Computed values

Within r2SCAN with semicore states, an O atom (bonded to 1 In and 2 Ga at 1.82 to 2.31 Å) in amorphous InGaZnO4 quenched at 270 K/ps (quenched, defect-free, sample ID 5) (remark: such values missed their lab check; a learned potential made the glass) is found to have a C_Q(¹⁷O) of -4.08 MHz.